DFT results

PBEsol on rescaled r2SCAN geometries predicts that a free-standing 0.67 nm thick (111) film of Nb (Im-3m) (7 atomic layers) (remark: functionals differ widely on its moments) has a largest atomic moment, m_max of 0.00 μB.
HSE06 (partly with r2SCAN force constants) + T-matrix and Boltzmann transport gives a substitutional indium impurity at the silicon site (InSi) in beta-trisilicon tetranitride (No. 176) (orientationally averaged, -3 charge state, In displaced on relaxation into an interstitial–vacancy-like pair, without phonon–carrier scattering) (remark: the same calculation in r2SCAN missed its lab check on dopants that give free carriers; the defect's scattering is probably a little low; this method makes the pure crystal's conductivity far too high) a 300 K lattice thermal conductivity at a defect density of 1E17 cm-3 of 203 W m-1 K-1, a phononic thermal conductivity at 300 K with 1 × 10¹⁸ defects per cubic centimeter of 192 W m-1 K-1, a phonon thermal conductivity at 300 K and a defect density of 1 × 10¹⁹ cm⁻³ of 144 W m-1 K-1 and a phononic thermal conductivity at 300 K with 1 × 10²⁰ defects per cubic centimeter of 59.2 W m-1 K-1.
HSE06 on r2SCAN+rVV10 geometries predicts that tetragonal BaTiO₃ with Bi replacing Ba at the 180° domain wall on (100) (strained to match SrTiO₃ in a and b, defect carrying charge +1 at (0, 0, 0) in units of the non-polar parent's lattice vectors, sheet density of one defect per 65 Å² of wall, wall translated with a flat profile) (remark: not checked against measurements; may not be converged with the cell's length) has a DW migration barrier, defect-free, same wall area of 0.413 eV.
HSE06 on r2SCAN geometries gives a Ga atom (bonded to 4 O; 3.27 Å from the defect) at interstitial H (charge -1; as H on metal; nearest metals In at 1.7 Å, Ga at 2.5 Å, Ga at 2.6 Å, Ga at 3.3 Å and Ga at 3.3 Å) in non-crystalline In–Ga–Zn oxide with [In]:[Ga]:[Zn] = 2:2:1 (remark: such values missed their lab check; a learned potential made the glass; the structure isn't a minimum in HSE06; usually not the lowest form at this charge) a gallium-71 quadrupolar coupling C_Q of 13.1 MHz.
r²SCAN gives an O atom (bonded to 4 Zn; 2.61 Å from the defect) at an O vacancy holding one H (charge -1; as H on metal; the missing O was bonded to 1 In, 1 Ga and 2 Zn; nearest metals Ga at 1.7 Å, Zn at 2.0 Å, Zn at 2.4 Å, In at 3.1 Å and Ga at 3.2 Å) in amorphous InGaZnO4 (remark: such values missed their lab check; a learned potential made the glass; it may ionize in a larger cell; metals trap two of the electrons, and in HSE06 such forms are almost never as stable as charge +1) an electric quadrupole coupling constant C_Q of the O-17 nucleus of 2.56 MHz and a ηQ of 0.52.
B2GP-PLYP-D3(BJ)//ωB97X-D3(BJ) gives the GaH₃⁺ (weakly bound cluster of fragments) + AsH₃ + 2e⁻ product channel of electron collisions with GaH₃(AsH₃) in the gas phase (remark: not checked against measurements) a thermochemical onset at 0 K of 10.55 eV.
transition-state theory with Eckart tunneling on PW6B95-D3(BJ)//ωB97X-D3(BJ) predicts that the gas-phase ligand exchange Pt(MeCp)(CH3)3 + BCl3 → Pt(MeCp)(CH3)2Cl + BCl2CH3 (remark: not checked against measurements; part of the path wasn't followed, so the barrier may be higher) has a log₁₀ of the second-order rate constant (cm³ molecule⁻¹ s⁻¹) in the infinite-pressure limit at 100 °C of -25.9, a log₁₀ of the second-order rate constant (cm³ molecule⁻¹ s⁻¹) in the infinite-pressure limit at 200 °C of -23.8, a log₁₀ of the second-order rate constant (cm³ molecule⁻¹ s⁻¹) in the infinite-pressure limit at 300 °C of -22.5 and a log₁₀ of the second-order rate constant (cm³ molecule⁻¹ s⁻¹) in the infinite-pressure limit at 400 °C of -21.5.
PBEsol on r2SCAN geometries gives a substitutional rhodium impurity at the aluminum site (RhAl) in scandium trialuminide (No. 221) (chemical potentials bounded by the elemental phases or spontaneous vacancy formation, competing compounds not considered) (remark: not checked against measurements) a dissolution energy of Rh from bulk Rh (Al-rich) of -1.20 eV and a dissolution energy of Rh from bulk Rh (Sc-rich) of -1.83 eV.
r2SCAN+rVV10 on rescaled rev-vdW-DF2 geometries gives one Al atom filling a single Mo vacancy 1.5 Å beneath the Si-terminated (110) facet of Mo₃Si (remark: the same calculation in rev-vdW-DF2 missed its lab check on pure metals) a ΔE_sub (Al from Al(s), Mo to Mo(s)) of 0.54 eV and an E_seg (vs. equivalent site 4.1 Å deep, negative when this site is preferred) of -0.19 eV.
rev-vdW-DF2 gives CH₃CCHCCH₂* on Si-terminated PtSi(011) (setting with b < a < c) a q_Bader(ads) of -1.27 e, a change in work function due to adsorption of one adsorbate per 1.58 nm² of -0.41 eV and a highest unscaled harmonic adsorbate frequency ω_max of 3104 cm-1.
r²SCAN gives HfO₂ (polar orthorhombic Pca2₁) doped with La on 12.5% of the cation sublattice and charge-balanced by vacancies on 3.12% of O sites (biaxially strained (-2%) (001) film, one Hf₂₈La₄O₆₂ special quasi-random supercell, monodomain state, direction 1 the long axis and direction 3 the polar axis, with P measured from fluorite) (remark: not checked against measurements; the polar phase is strongly distorted) a second-order elastic constant C11 of 355 GPa, a second-order elastic constant C22 of 380 GPa, a second-order elastic constant C33 of 403 GPa, a second-order elastic constant C23 of 149 GPa, a second-order elastic constant C13 of 136 GPa and a second-order elastic constant C12 of 161 GPa.
rev-vdW-DF2 gives S on W's site in free-standing monolayer WS2 (2H) under 2% biaxial compression (remark: not checked against measurements) a formation energy when neutral (from α-S and bcc W) of 6.35 eV, a formation energy of the neutral defect under W-rich conditions of 7.58 eV and a formation energy of the neutral defect under S-rich conditions of 3.90 eV.
LAK on r2SCAN geometries gives an O atom (bonded to 4 In; 3.42 Å from the defect) at interstitial H (charge -1; as a hydroxyl; nearest metals In at 2.6 Å, In at 2.7 Å, In at 3.0 Å, In at 3.2 Å and In at 3.2 Å) in amorphous In2O3 (remark: such values missed their lab check; a learned potential made the glass; it may ionize in a larger cell; metals trap two of the electrons, and in HSE06 such forms are almost never as stable as charge +1; includes a lasting rearrangement of the glass) an electric quadrupole coupling constant C_Q of the O-17 nucleus of 1.77 MHz.
r²SCAN predicts that the asymmetric 50.1° grain boundary (2 -3 0)/(-2 8 -7) (Σ39) in CsCl-type RuAl has a Vxs/A of 0.36 angstrom, a d_min(Al-Al) of 2.52 angstrom, a nearest-neighbour Al–Ru spacing (minimum) of 2.34 angstrom and a d_min(Ru-Ru) of 2.42 angstrom.
r2SCAN-D4//PBE0-D3(BJ) predicts that the gas-phase reaction SiMe(OH)3 → Si(OH)3 + Me has a BDE_298 of 373.8 kJ mol⁻¹.
r²SCAN gives an N dangling bond (backed by two Si) near the interface of Si3N4 on the polar faces of GaN (2.7 Å into the amorphous Si3N4 from interface 1, the Ga face, (0001), of GaN against Si3N4, total charge 0, reaction: N• + H2 → N-H + H) (remark: one path at one site in one model; the released atom ends up bonded, not free; not checked against measurements) a forward activation energy of 0.33 eV, an activation energy of the reverse reaction of 1.80 eV and a total-energy change from initial to final state of -1.47 eV.
RPBE gives a lone rhodium adatom at a B step on Rh(111) whose edge has titanium in every second site (remark: the adatom is metastable, as it's lower once it enters or rearranges the surface; the added element's arrangement is assumed) a total-energy difference, adatom at the base of the step minus adatom on the terrace of -0.904 eV.
HSE gives a pair made of the oxygen interstitial and sulfur on a lattice site (Oᵢ–S_Si) in elemental silicon (charge +1, spin 1/2, about C1 symmetry, nucleus: Si with 4 Si at 2.35 to 2.36 Å, 3.66 Å from the atom with the most spin) an integrated spin magnetization in the atom's Voronoi volume of 0.028 electrons, a s-orbital spin population in the atom's PAW sphere of 0.003 electrons, a net p-electron spin within the atom's projector augmented-wave sphere of 0.005 electrons and an atomic d spin population ρd (PAW sphere) of 0.002 electrons.
ωB97M-V//ωB97X-D3(BJ) gives gaseous GeCl2(PMe3) (name: dichloro(trimethylphosphine)germanium) a germanium 4p content of the orbital containing the added electron in the relaxed negative ion of 81 %, a chlorine 3p content of the orbital containing the added electron in the relaxed negative ion of 9 % and a root-mean-square orbital radius r_rms of the excess electron (relaxed anion) of 2.0 angstrom.
RPBE ΔSCF on r2SCAN+rVV10 geometries gives a C atom (in C6H15O3Si; bonded to 3 H and C; 5.3 Å above the adsorbate-free surface's top heavy atom; one of 2 alike) of reacted Si(OEt)4 (split into C6H15O3Si (on Ir and O) and C2H5O (on Ir)) on Ir(111), with a quarter layer of O in fcc hollows (2×2) (coverage 0.98 per nm²) (remark: not checked against measurements; other products may be lower; the hole is probably overscreened in this small cell; a charge-transfer final state, so the main line may lie higher) a core-level C 1s binding-energy shift (relative to C bonded to 3 H and C in gaseous Si(OEt)4, after adding the adsorbate-free surface's work function) of 0.39 eV.
optB88-vdW//r2SCAN+rVV10 gives the reaction MoO2Cl2 → MoO2Cl* + Cl* at a full inhibitor layer of butylphosphonic acid (bound by BuPO3H2 → PC4H10O3* + ½ H2; 5.7 per nm²) on Ru (0001), bare (lateral cell area: 1.57 nm²) (remark: not checked against measurements; an inhibitor lifts off the surface, over an unknown barrier; includes a rearrangement of the surface; the adsorbed precursor is ionized, so this holds only at about one per cell; the inhibitors move aside, over an unknown barrier; the reference layer relaxed to a lower form; the top may be a constrained point on the way into the layer) an activation energy Ea referenced to the adsorbed state of 0.66 eV.
rev-vdW-DF2 on r2SCAN+rVV10 geometries gives the reaction Si-C + NH3 → Si-NH2 + H-C of one molecule with one Si-C bond in hydrogenated amorphous silicon carbon nitride (SiCN:H) with 21 at.% H (model composition Si₄₆N₃₂C₂₆H₂₈) (at a typical Si–C linkage of 1.88 Å, target Si bonded to 2 N and 2 C, leaving C to 1 H and 3 Si, with Si–C–X angles of 109°, 114° and 116°) (remark: the same calculation in r2SCAN+rVV10 missed its lab check on reaction energies; the glass is a bond-switching model; this glass's gap and easiest reactions may be those of defects) a reaction energy ΔE referenced to the isolated molecule and the bare glass, negative if favorable of 0.28 eV.
r2SCAN+rVV10 predicts that hexanethiol adsorbed on W (110), bare (lateral cell area: 1.13 nm²) has a shortest sulfur–tungsten distance, from the molecule to the surface of 2.42 angstrom and a net Bader charge on the adsorbed molecule of -0.26 e.
PBEsol (partly with r2SCAN force constants) + T-matrix and Boltzmann transport predicts that a substitutional iron impurity at the germanium site (FeGe) in zinc blende GeSi (No. 216) (ordered host, 1×10²⁰ defects per cm³ in charge state 0) (remark: the same calculation in r2SCAN missed its lab check; from a small supercell, whose images affect the defect strongly; the real, disordered material conducts heat much less well) has a suppression of the phonon thermal conductivity at 300 K of 38 % and an increase in thermal resistivity at 300 K of 5.5 m K/kW.